Calculated properties

According to G0W0@r2SCAN, AgAlSeS in No. 9 (start: r²SCAN) has a smallest vertical quasi-particle gap at the G₀W₀ level with an r²SCAN reference of 2.99 eV and a lowest direct bandgap relative to the fundamental bandgap (one-shot GW from r2SCAN) of 0.00 eV.
According to G0W0@r2SCAN, zircon (ZrSiO$_{4}$) (start: r²SCAN) has a smallest vertical quasi-particle gap at the G₀W₀ level with an r²SCAN reference of 7.59 eV and a lowest direct bandgap relative to the fundamental bandgap (one-shot GW from r2SCAN) of 0.28 eV.
According to G0W0@r2SCAN, double perovskite La$_{2}$MgTiO$_{6}$ (start: r²SCAN) has a smallest vertical quasi-particle gap at the G₀W₀ level with an r²SCAN reference of 5.63 eV and a lowest direct bandgap relative to the fundamental bandgap (one-shot GW from r2SCAN) of 0.00 eV.
According to G0W0@r2SCAN, AcNbO$_{4}$ in No. 36 has a smallest vertical quasi-particle gap at the G₀W₀ level with an r²SCAN reference of 4.69 eV and a lowest direct bandgap relative to the fundamental bandgap (one-shot GW from r2SCAN) of 0.14 eV.
At the G0W0@r2SCAN level, Ca$_{2}$ZrTiGe$_{2}$O$_{10}$ in No. 2 (start: r²SCAN) shows a smallest vertical quasi-particle gap at the G₀W₀ level with an r²SCAN reference of 5.73 eV and a lowest direct bandgap relative to the fundamental bandgap (one-shot GW from r2SCAN) of 0.09 eV.
At the G0W0@r2SCAN level, IrSb$_{2}$ in No. 14 (start: r²SCAN) shows a smallest vertical quasi-particle gap at the G₀W₀ level with an r²SCAN reference of 1.04 eV and a lowest direct bandgap relative to the fundamental bandgap (one-shot GW from r2SCAN) of 0.23 eV.
According to G0W0@r2SCAN, ZnAlSbTe in No. 160 (start: r²SCAN) has a smallest vertical quasi-particle gap at the G₀W₀ level with an r²SCAN reference of 2.29 eV and a lowest direct bandgap relative to the fundamental bandgap (one-shot GW from r2SCAN) of 0.00 eV.
At the G0W0@r2SCAN level, Lu$_{2}$SeS$_{2}$ in No. 71 (start: r²SCAN) shows a smallest vertical quasi-particle gap at the G₀W₀ level with an r²SCAN reference of 3.72 eV and a lowest direct bandgap relative to the fundamental bandgap (one-shot GW from r2SCAN) of 0.63 eV.
According to G0W0@r2SCAN, Sr$_{2}$SeBr$_{2}$ in No. 164 (start: r²SCAN) has a smallest vertical quasi-particle gap at the G₀W₀ level with an r²SCAN reference of 5.79 eV and a lowest direct bandgap relative to the fundamental bandgap (one-shot GW from r2SCAN) of 0.38 eV.
At the G0W0@r2SCAN level, chalcopyrite LiGaTe$_{2}$ (start: r²SCAN) shows a smallest vertical quasi-particle gap at the G₀W₀ level with an r²SCAN reference of 3.02 eV and a lowest direct bandgap relative to the fundamental bandgap (one-shot GW from r2SCAN) of 0.07 eV. In the lab, it shows a band gap of 2.41 eV (chalcopyrite, single crystal, 298 K).